Simulation summary

ZrSi₂ (zirconium disilicide) (Cmcm, #63), cleavage fracture on (101) planes, C49, c < a < b, split within one atomic plane, Si-terminated on one side and Zr plus Si terminated on the other
functional: r2SCAN
elastic stiffness C′_33 (x′_3 along the plane normal): 304 GPa

gaseous WOCl4(AsH3), name: (arsine)tetrachlorooxotungsten
functional: CCSD(T)//ωB97X-D3(BJ)
remark: not checked against measurements; DFT may falsely share the charge between the ion's pieces
adiabatic ionization energy (cation is a weakly bound complex of fragments): 9.26 eV

bare TiN (100) substrate, surface Ti atom (bonded to 5 N, and to I of the adsorbate; 0.1 Å below the adsorbate-free surface's top heavy atom) beside intact adsorbed HI, surface concentration Γ = 0.86 nm⁻²
functional: RPBE ΔSCF on r2SCAN+rVV10 geometries
remark: its lab check passed, but had no case like this; at best metastable, as a reacted form is lower
ΔEB(Ti 2p3/2) relative to the substrate line: 0.04 eV

amorphous In-Ga oxide (In:Ga = 1:1), Ga atom (bonded to 5 O; to 4 O without the defect; 3.20 Å from the defect) at an O vacancy (charge +2; the missing O was bonded to 1 In and 2 Ga; nearest metals Ga at 1.8 Å, In at 1.9 Å, Ga at 2.9 Å, Ga at 3.2 Å and In at 3.7 Å)
functional: HSE06 on r2SCAN geometries
remark: such values missed their lab check; a learned potential made the glass
⁷¹Ga QCC (C_Q): 15.1 MHz

hydrogen transfer to the surface (SiH₂Cl₂* → SiHCl₂* + H*) on tetragonal WSi₂(112) with Si termination and an initial Si adatom density of 14.5 nm⁻², supercell area of 1.24 nm²
functional: r2SCAN+rVV10//rev-vdW-DF2
remark: not checked against measurements; the surface itself rearranges; the layer rearranges into a lower form than its reference; an adsorbed state may be short-lived; the search may have missed a lower arrangement of the layer
energy of reaction with all species adsorbed separately: -1.33 eV

zincblende boron nitride, Cr_B, charge -2, spin 5/2, about Td symmetry, nucleus: N with 3 B at 1.48 Å and 1 Cr at 1.88 Å, 1.88 Å from the atom with the most spin, mean of 4 alike
functional: HSE06
smallest-magnitude principal value of the ¹⁴N hyperfine tensor: -1.78 MHz
nitrogen-14 hyperfine interaction tensor eigenvalue with the middle absolute value: -2.52 MHz
principal ¹⁴N hyperfine coupling constant of largest magnitude: -2.52 MHz
core-polarization contribution to the ¹⁴N isotropic hyperfine coupling constant: -0.14 MHz

amorphous In-Ga-Zn oxide (In:Ga:Zn = 4:1:1), O atom (bonded to 4 In; 3.34 Å from the defect) at interstitial H (charge -1; as H on metal; nearest metals Zn at 1.7 Å, In at 1.8 Å, Ga at 2.8 Å, In at 3.3 Å and In at 3.4 Å)
functional: r2SCAN
remark: such values missed their lab check; a learned potential made the glass; usually not the lowest form at this charge
¹⁷O quadrupolar coupling constant C_Q: -3.39 MHz
asymmetry parameter of the nuclear quadrupole interaction: 0.55

reaction Ni(EtCp)2* → Ni(EtCp)* + (EtCp)* on Al/Ni-terminated NiAl(110) precovered with 1.8 CH3CH(CH2)CH3 per nm², supercell area of 1.64 nm²
functional: RPBE//rev-vdW-DF2
remark: DFT didn't follow the whole path; the reactant is unbound in this method, so this means little
ETS − EIS, with the adsorbed reactant as initial state: 1.36 eV